Computed values

Formula; System; Functional; Remark; Result
MoO3 etching by aqueous HF2⁻ plus NH4⁺ (cluster MoO2(OH)-OMoO2OH, Mo-O bond broken); via initial addition of the incoming ligand to the metal, 1 M etchant as a preformed complex, 3 added explicit waters; ωB97M-V/SMD//B3LYP-D4; "this method missed its lab check; in ωB97M-V/SMD it lies below a neighboring minimum, so is no barrier from that side; includes the metal's uptake of water; the metal may hold too few waters; forms with a further bridge, which can be much lower, were left out"; Gibbs energy of the second transition state relative to the separated reactants (Mo-O breaks and 2 H transfers, 25 °C) 12.6 kJ/mol
Si-Si bond scission by HF2⁻(aq) in Si(OSiH3)(SiH3)2-SiH3 (a molecular model of Si under native oxide); 3 extra explicit H2O, [etchant] = 1 M, direct route, no adduct; ωB97M-V/SMD//B3LYP-D4; "this method missed its lab check; in ωB97M-V/SMD it lies below a neighboring minimum, so is no barrier from that side"; Gibbs energy of the second transition state relative to the separated reactants (2 H transfers, 25 °C) 73.2 kJ/mol
reaction of Si(NHSiH3)F2-NHSiH3 (SiN cluster model) with liquid water to break the Si-N bond; microsolvated by 3 additional waters, in pure water, associative channel; LC-ωPBE-D3(BJ)/SMD//B3LYP-D4; "this method missed its lab check; in ωB97M-V/SMD it lies below a neighboring minimum, so is no barrier from that side"; "Gibbs energy of the second transition state relative to the separated reactants (H transfer, 25 °C) 28.7 kJ/mol; Gibbs energy of the third transition state relative to the separated reactants (H transfer, 25 °C) 28.6 kJ/mol"
hydrolysis of the Si–O bond in the SiO2 cluster model Si(OSiH3)2(OCH3)-OSiH3 by H2O in aqueous solution; microsolvated by 3 additional waters, in pure water, associative channel; ωB97M-V/C-PCM//B3LYP-D4; "this method missed its lab check; in ωB97M-V/SMD it lies below a neighboring minimum, so is no barrier from that side"; "Gibbs energy of the second transition state relative to the separated reactants (H transfer, 25 °C) 87.8 kJ/mol; Gibbs energy of the third transition state relative to the separated reactants (H transfer, 25 °C) 82.1 kJ/mol; Gibbs energy of the fourth transition state relative to the separated reactants (Si-O breaks, 25 °C) 72.6 kJ/mol"
aqueous-phase scission of the gallium–phosphorus bond in Ga(OH)2(H2O)-PH2 (a molecular model for GaP) by the OH⁻ ion; 1 further explicit water, etchant at 1 mol/L, hydrolysis; LC-ωPBE-D3(BJ)/SMD//B3LYP-D4; "this method missed its lab check; in ωB97M-V/SMD it lies below a neighboring minimum, so is no barrier from that side; includes the metal's uptake of water; the metal may hold too few waters; with so few waters the separated reactants lie too high, so the etchant seems too reactive"; Gibbs energy of the second transition state relative to the separated reactants (H transfer, 25 °C) 1.3 kJ/mol
Si-N bond breaking by acid hydrolysis (H3O⁺ in water, Si3N4 cluster model SiF3-N(SiH3)2); associative attack at 1 molar etchant, with 3 more water molecules included explicitly; ωB97M-V/SMD//B3LYP-D4; "this method missed its lab check; in ωB97M-V/SMD it lies below a neighboring minimum, so is no barrier from that side"; Gibbs energy of the second transition state relative to the separated reactants (2 H transfers, 25 °C) 57.9 kJ/mol
aqueous-phase scission of the silicon–germanium bond in Si(GeH3)(OH)2-GeH3 (a molecular model for SiGe) by the OH⁻ ion; associative attack at 1 molar etchant, with 3 more water molecules included explicitly; PBE0-D3(BJ)/SMD//B3LYP-D4; "this method missed its lab check; in ωB97M-V/SMD it lies below a neighboring minimum, so is no barrier from that side"; Gibbs energy of the second transition state relative to the separated reactants (Si-Ge breaks, 25 °C) 0.7 kJ/mol
aqueous-phase attack of the H2F3⁻ ion that cleaves the Si–N bond of Si(NH2)3-N(SiH3)2 (a cluster representing silicon nitride); associative attack at 1 molar etchant, with 3 more water molecules included explicitly; ωB97M-V/SMD//B3LYP-D4; "this method missed its lab check; in ωB97M-V/SMD it lies below a neighboring minimum, so is no barrier from that side"; Gibbs energy of the second transition state relative to the separated reactants (H transfer, 25 °C) -0.4 kJ/mol
NH3-assisted hydrolysis of the Si–N bond in the silicon nitride cluster model Si(NH2)2(OH)-NHSiH3 in aqueous solution; associative attack at 1 molar etchant, with 3 more water molecules included explicitly; r²SCAN-D4/SMD//B3LYP-D4; "this method missed its lab check; in ωB97M-V/SMD it lies below a neighboring minimum, so is no barrier from that side"; "Gibbs energy of the second transition state relative to the separated reactants (H transfer, 25 °C) 34.1 kJ/mol; Gibbs energy of the fourth transition state relative to the separated reactants (H transfer, 25 °C) 15.3 kJ/mol"
Si-O scission by HF (aqueous, HSQ cluster model SiH(OH)2-OSiH3); associative attack at 1 molar etchant, with 3 more water molecules included explicitly; ωB97M-V/C-PCM//B3LYP-D4; "this method missed its lab check; in ωB97M-V/SMD it lies below a neighboring minimum, so is no barrier from that side"; "Gibbs energy of the second transition state relative to the separated reactants (H transfer, 25 °C) 42.6 kJ/mol; Gibbs energy of the third transition state relative to the separated reactants (Si-O breaks, 25 °C) 32.8 kJ/mol"
the aqueous cleavage of the Si-O bond of Si(OSi(OH)3)2F-OSi(OH)3 (a cluster model of SiO2) by acid hydrolysis with H3O⁺; 3 further explicit waters, etchant at 1 mol/L, associative path; r²SCAN-D4/SMD//B3LYP-D4; "this method missed its lab check; in ωB97M-V/SMD it lies below a neighboring minimum, so is no barrier from that side; probably too high, as the hydronium must stay beside the bond"; "Gibbs energy of the second transition state relative to the separated reactants (H transfer, 25 °C) 82.3 kJ/mol; Gibbs energy of the third transition state relative to the separated reactants (Si-O breaks and H transfer, 25 °C) 80.6 kJ/mol"
Si–F bond rupture in liquid water by H2O attack on SiH2(SiH3)–F (a model cluster for halogen-etched Si); microsolvated by 3 additional waters, in pure water, associative channel; PBE0-D3(BJ)/SMD//B3LYP-D4; "this method missed its lab check; in ωB97M-V/SMD it lies below a neighboring minimum, so is no barrier from that side"; "Gibbs energy of the second transition state relative to the separated reactants (2 H transfers, 25 °C) 57.1 kJ/mol; Gibbs energy of the third transition state relative to the separated reactants (Si-F breaks and 2 H transfers, 25 °C) 60.1 kJ/mol"
aqueous cleavage of the Ge-O bond of GeH(GeH3)2-OH (a cluster model of germanium) by HF with H3O⁺; explicit solvation by 3 extra waters, 1 molar etchant in preassociated form, associative channel; PBE0-D3(BJ)/SMD//B3LYP-D4; "this method missed its lab check; no saddle was found, so a constrained structure stands in for it"; Gibbs energy of the second transition state relative to the separated reactants (Ge-O breaks, 25 °C) 15.4 kJ/mol
HCl-mediated Ge–O bond scission in the SiGe model cluster GeH2(SiH3)-OH in water; explicit solvation by 3 extra waters, 1 molar etchant in preassociated form, associative channel; DLPNO-CCSD(T)/CBS//B3LYP-D4 plus ωB97M-V/SMD solvation; "this method missed its lab check; no saddle was found, so a constrained structure stands in for it; in ωB97M-V/SMD it lies below a neighboring minimum, so is no barrier from that side"; Gibbs energy of the second transition state relative to the separated reactants (Ge-O breaks, 25 °C) -15.6 kJ/mol
the aqueous cleavage of the Si-O bond of Si(OH)3-OSi(OH)3 (a cluster model of SiO2) by HF with H3PO4; 3 further explicit waters, etchant at 1 mol/L, its parts already together, associative path; PBE0-D3(BJ)/SMD//B3LYP-D4; "this method missed its lab check; in ωB97M-V/SMD it lies below a neighboring minimum, so is no barrier from that side"; Gibbs energy of the second transition state relative to the separated reactants (H transfer, 25 °C) 29.0 kJ/mol
aqueous-phase reaction of HCl with GeH(GeH3)2–OH (germanium cluster model) that breaks the Ge–O bond; explicit solvation by 3 extra waters, 1 molar etchant in preassociated form, associative channel; ωB97M-V/SMD//B3LYP-D4; "this method missed its lab check; no saddle was found, so a constrained structure stands in for it"; Gibbs energy of the second transition state relative to the separated reactants (Ge-O breaks, 25 °C) -11.6 kJ/mol
aqueous-phase scission of the gallium–arsenic bond in GaCl2(H2O)-AsH2 (a molecular model for GaAs) by the OH⁻ ion; 3 extra explicit H2O, [etchant] = 1 M, hydrolysis pathway; PBE0-D3(BJ)/SMD//B3LYP-D4; "this method missed its lab check; in ωB97M-V/SMD it lies below a neighboring minimum, so is no barrier from that side; includes the metal's uptake of water; the metal may hold too few waters"; Gibbs energy of the second transition state relative to the separated reactants (H transfer, 25 °C) 16.0 kJ/mol
the aqueous cleavage of the Si-N bond of Si(NHSiH3)(OH)2-NHSiH3 (a cluster model of silicon nitride) by F⁻; 3 further explicit waters, etchant at 1 mol/L, associative path; LC-ωPBE-D3(BJ)/SMD//B3LYP-D4; "this method missed its lab check; in ωB97M-V/SMD it lies below a neighboring minimum, so is no barrier from that side"; Gibbs energy of the second transition state relative to the separated reactants (H transfer, 25 °C) 62.4 kJ/mol
cleavage of the Si–N bond of the silicon nitride cluster model Si(NH2)3-NHSiH3 by HF in aqueous solution; associative attack at 1 molar etchant, with 3 more water molecules included explicitly; DLPNO-CCSD(T)/CBS//B3LYP-D4 plus ωB97M-V/SMD solvation; "this method missed its lab check; in ωB97M-V/SMD it lies below a neighboring minimum, so is no barrier from that side"; "Gibbs energy of the second transition state relative to the separated reactants (H transfer, 25 °C) 9.1 kJ/mol; Gibbs energy of the fourth transition state relative to the separated reactants (Si-N breaks, 25 °C) -3.6 kJ/mol"
aqueous cleavage of the Si-Si bond of SiH3-SiH3 (a cluster model of silicon) by F⁻ with NH4⁺; explicit solvation by 3 extra waters, 1 molar etchant in preassociated form, associative channel; DLPNO-CCSD(T)/CBS//B3LYP-D4 plus ωB97M-V/SMD solvation; "this method missed its lab check; no saddle was found, so a constrained structure stands in for it"; "Gibbs energy of the second transition state relative to the separated reactants (Si-Si breaks, 25 °C) 95.1 kJ/mol; Gibbs energy of the third transition state relative to the separated reactants (Si-O forms, 25 °C) 98.2 kJ/mol"
reaction of aqueous HCl with Ga(OH)2(H2O)-OSn(OH)3 (a model cluster for oxides of In, Ga, Zn or Sn, including IGZO and ITO) that breaks the Ga-O bond; via initial addition of the incoming ligand to the metal, 1 M etchant as a preformed complex, 3 added explicit waters; LC-ωPBE-D3(BJ)/SMD//B3LYP-D4; "this method missed its lab check; the vibrations don't confirm a saddle; includes the metal's uptake of water; the metal may hold too few waters; forms with a further bridge, which can be much lower, were left out"; Gibbs energy of the second transition state relative to the separated reactants (Ga-O breaks, 25 °C) -79.4 kJ/mol
the aqueous cleavage of the Si-C bond of SiF-CH2 at a corner of the cage Si4(CH2)6, whose other corners bear H (a cluster model of SiC) by water; 3 further explicit waters, in pure water, associative path; ωB97M-V/SMD//B3LYP-D4; "this method missed its lab check; in ωB97M-V/SMD it lies below a neighboring minimum, so is no barrier from that side"; Gibbs energy of the second transition state relative to the separated reactants (2 H transfers, 25 °C) 146.9 kJ/mol
aqueous HF/acetic acid etch step that breaks the Si-O bond of the SiO2 model cluster Si(OSiH3)2F-OSiH3; explicit solvation by 3 extra waters, 1 molar etchant in preassociated form, associative channel; PBE0-D3(BJ)/SMD//B3LYP-D4; "this method missed its lab check; in ωB97M-V/SMD it lies below a neighboring minimum, so is no barrier from that side"; "Gibbs energy of the second transition state relative to the separated reactants (H transfer, 25 °C) 40.7 kJ/mol; Gibbs energy of the third transition state relative to the separated reactants (Si-O breaks, 25 °C) 49.5 kJ/mol"
Si-Ge bond oxidation in SiGe (modeled as a SiH2(OH)-GeH3 cluster) by peracetic acid (PAA) in aqueous solution; 3 additional explicit water molecules, 1 M etchant, stepwise oxidation; r²SCAN-D4/SMD//B3LYP-D4; "this method missed its lab check; in ωB97M-V/SMD it lies below a neighboring minimum, so is no barrier from that side"; Gibbs energy of the second transition state relative to the separated reactants (2 H transfers, 25 °C) 50.7 kJ/mol